First-principles data

Within Boltzmann equation in r2SCAN, gugiaite (Ca2BeSi2O7) is found to have a ratio of coherence conductivity κc to total lattice thermal conductivity κL at 300 K (BTE with the r2SCAN functional) of 18.83 %, an anisotropy factor κ_lat(max)/κ_lat(min) at T = 300 K from the BTE with the r2SCAN meta-GGA of 1.42, a smallest principal value of the lattice thermal conductivity tensor at 300 K calculated with the r²SCAN functional of 2.74 W m⁻¹ K⁻¹, an average phonon linewidth-to-frequency ratio at 300 K from the Boltzmann transport equation with r2SCAN of 2.54 % and an orientation-averaged phonon thermal conductivity at 300 K from r²SCAN Boltzmann transport calculations of 3.51 W m⁻¹ K⁻¹.
double perovskite barium indium niobate was studied in Boltzmann equation in r2SCAN, where its ratio of coherence conductivity κc to total lattice thermal conductivity κL at 300 K (BTE with the r2SCAN functional) equals 7.26 %, its anisotropy factor κ_lat(max)/κ_lat(min) at T = 300 K from the BTE with the r2SCAN meta-GGA equals 1.00, its worst-direction phonon thermal conductivity kph at 300 K (Boltzmann transport, r2SCAN) equals 5.61 W m⁻¹ K⁻¹, its mean relative phonon linewidth at 300 K (r2SCAN) equals 2.5 % and its orientation-averaged phonon thermal conductivity at 300 K from r²SCAN Boltzmann transport calculations equals 5.61 W m⁻¹ K⁻¹.
Within Boltzmann equation in r2SCAN+D4, 1T-hafnium disulfide (P-3m1, #164) is found to have a ratio of coherence conductivity κc to total lattice thermal conductivity κL at 300 K (BTE with the r2SCAN functional) of 0.67 %, an orientation-averaged phonon thermal conductivity at 300 K from r²SCAN Boltzmann transport calculations of 13.04 W m⁻¹ K⁻¹, a r2SCAN+vdW average phonon linewidth-to-frequency ratio at 300 K of 2.9 %, a worst-direction phonon thermal conductivity kph at 300 K (Boltzmann transport, r2SCAN) of 1.97 W m⁻¹ K⁻¹ and a maximum-to-minimum directional phonon thermal conductivity ratio at 300 K from vdW-corrected r²SCAN of 9.4.
Within Boltzmann equation in r2SCAN, orthorhombic Fe2SnS4 (Pnma, #62) is found to have a ratio of coherence conductivity κc to total lattice thermal conductivity κL at 300 K (BTE with the r2SCAN functional) of 26.74 % and an average phonon linewidth-to-frequency ratio at 300 K from the Boltzmann transport equation with r2SCAN of 5.46 %.
orthorhombic distrontium silicide was studied in Boltzmann equation in r2SCAN, where its ratio of coherence conductivity κc to total lattice thermal conductivity κL at 300 K (BTE with the r2SCAN functional) equals 9.00 %, its anisotropy factor κ_lat(max)/κ_lat(min) at T = 300 K from the BTE with the r2SCAN meta-GGA equals 1.19, its worst-direction phonon thermal conductivity kph at 300 K (Boltzmann transport, r2SCAN) equals 1.39 W m⁻¹ K⁻¹, its average phonon linewidth-to-frequency ratio at 300 K from the Boltzmann transport equation with r2SCAN equals 2.20 % and its orientation-averaged phonon thermal conductivity at 300 K from r²SCAN Boltzmann transport calculations equals 1.52 W m⁻¹ K⁻¹.
Within Boltzmann equation in r2SCAN+rVV10, Mg2SeS (R3m) is found to have a ratio of coherence conductivity κc to total lattice thermal conductivity κL at 300 K (BTE with the r2SCAN functional) of 0.00 %, an anisotropy factor κ_lat(max)/κ_lat(min) at T = 300 K from the BTE with the r2SCAN meta-GGA of 1.49, a worst-direction phonon thermal conductivity kph at 300 K (Boltzmann transport, r2SCAN) of 14.43 W m⁻¹ K⁻¹, an average phonon linewidth-to-frequency ratio at 300 K from the Boltzmann transport equation with r2SCAN of 0.70 % and a mean phonon thermal conductivity κph at 300 K calculated using r2SCAN with van der Waals corrections of 19.1 W m⁻¹ K⁻¹.
Within Boltzmann equation in r2SCAN+rVV10, Na2PtS2 (Cmc21) is found to have a ratio of coherence conductivity κc to total lattice thermal conductivity κL at 300 K (BTE with the r2SCAN functional) of 5.00 %, an anisotropy factor κ_lat(max)/κ_lat(min) at T = 300 K from the BTE with the r2SCAN meta-GGA of 5.92, a worst-direction phonon thermal conductivity kph at 300 K (Boltzmann transport, r2SCAN) of 1.21 W m⁻¹ K⁻¹, an average phonon linewidth-to-frequency ratio at 300 K from the Boltzmann transport equation with r2SCAN of 3.00 % and a mean phonon thermal conductivity κph at 300 K calculated using r2SCAN with van der Waals corrections of 3.24 W m⁻¹ K⁻¹.
pyrochlore-type lanthanum zirconate was studied in Boltzmann equation in r2SCAN, where its ratio of coherence conductivity κc to total lattice thermal conductivity κL at 300 K (BTE with the r2SCAN functional) equals 23.90 %, its anisotropy factor κ_lat(max)/κ_lat(min) at T = 300 K from the BTE with the r2SCAN meta-GGA equals 1.00, its worst-direction phonon thermal conductivity kph at 300 K (Boltzmann transport, r2SCAN) equals 2.34 W m⁻¹ K⁻¹, its average phonon linewidth-to-frequency ratio at 300 K from the Boltzmann transport equation with r2SCAN equals 4.55 % and its average lattice thermal conductivity at 300 K (r2SCAN) equals 2.34 W m⁻¹ K⁻¹. Experiment gives it a thermal conductivity of 1.6 W/(m K) (pyrochlore, approximate).